formula & symmetry & case & method & remark & result \\
\hline
2H-MoSe2 & P63/mmc & Ge substituting for Mo, 1 in 8 & LDA & doubtful & total spin magnetic moment of the cell 0.327 μB; largest atomic spin magnetic moment 0.070 μB \\
HfTiS$_3$Se & P$\bar{1}$, No. 2 & vanadium replacing hafnium (site 1 of 2), site fraction 1/4 & r²SCAN+D3(BJ) & doubtful: the moment doesn't fit the electron count, so bands are partly filled on this k-mesh & total spin magnetic moment of the cell 1.15 μB; largest atomic spin magnetic moment 1.238 μB \\
AmOCl (americium(III) oxychloride) & P4/nmm, No. 129 & iodine replacing chlorine, site fraction 1/8 & OFR2 & - & total spin magnetic moment of the cell 48 μB; largest atomic spin magnetic moment 6.012 μB \\
4H-stannic sulfide & P6$_3$mc, No. 186 & calcium replacing tin, site fraction 1/8 & r²SCAN+rVV10 & doubtful & total spin magnetic moment of the cell 1.56 μB; largest atomic spin magnetic moment 0.171 μB \\
HfS$_2$ (hafnium(IV) sulfide) & I4$_1$/amd, No. 141 & phosphorus replacing sulfur, site fraction 1/16 & r²SCAN & doubtful & total spin magnetic moment of the cell 0.368 μB; largest atomic spin magnetic moment 0.117 μB \\
InAl$_7$P$_2$As$_6$ & Pm, No. 6 & cadmium replacing aluminum (site 6 of 7), site fraction 1/14 & r²SCAN & doubtful: the moment doesn't fit the electron count, so bands are partly filled on this k-mesh & total spin magnetic moment of the cell 0.774 μB; largest atomic spin magnetic moment 0.130 μB \\
Ca2 La1 O6 Ru1 & Pc, monoclinic & Na at the Ca position (6-fold site), 1 in 8 & r²SCAN & not the ground state & total spin magnetic moment of the cell 11 μB; largest atomic spin magnetic moment 1.695 μB \\
Li$_4$NbFe$_3$O$_{12}$ & P2, No. 3 & ruthenium replacing iron (site 2 of 3), site fraction 1/6 & r²SCAN+rVV10 & not the ground state & total spin magnetic moment of the cell 18 μB; largest atomic spin magnetic moment 2.375 μB \\
RaCd$_2$P$_2$ & P$\bar{3}$m1, No. 164 & germanium replacing phosphorus, site fraction 1/12 & LDA & doubtful: the moment doesn't fit the electron count, so bands are partly filled on this k-mesh & total spin magnetic moment of the cell 0.530 μB; largest atomic spin magnetic moment 0.059 μB \\
SrIn2SnO6 & R3 & neutral In vacancy (site 2 of 2), 40-atom cell & TM & - & total spin magnetic moment of the cell 3 μB; largest atomic spin magnetic moment 0.237 μB \\
zinc-blende magnesium selenide & F$\bar{4}$3m, No. 216 & nickel replacing magnesium, site fraction 1/27 & r²SCAN+rVV10 & - & total spin magnetic moment of the cell 2 μB; largest atomic spin magnetic moment 1.395 μB \\
Ge5C & P-3m1 & neutral C interstitial, 36-atom cell & HSE06 & doubtful & total spin magnetic moment of the cell 0.000 μB \\
LuSeO$_3$F & P2$_1$/m, No. 11 & bromine replacing oxygen (3-fold site), site fraction 1/12 & r²SCAN+D3(BJ)-ATM & - & total spin magnetic moment of the cell 1 μB \\
Rb$_2$CaBr$_4$ & C2/m, No. 12 & sulfur replacing bromine (next to 2 Ca), site fraction 1/20 & PBEsol & - & total spin magnetic moment of the cell 1 μB \\
HfNb$_3$O$_6$ & R$\bar{3}$, No. 148 & lutetium replacing hafnium, site fraction 1/4 & r²SCAN+D3(BJ) & doubtful: the moment doesn't fit the electron count, so bands are partly filled on this k-mesh & total spin magnetic moment of the cell 0.778 μB; largest atomic spin magnetic moment 0.062 μB \\
Ba2ZrTiO6 & Fm-3m & neutral F interstitial, 30-atom cell & r²SCAN & - & total spin magnetic moment of the cell 1 μB; largest atomic spin magnetic moment 0.564 μB \\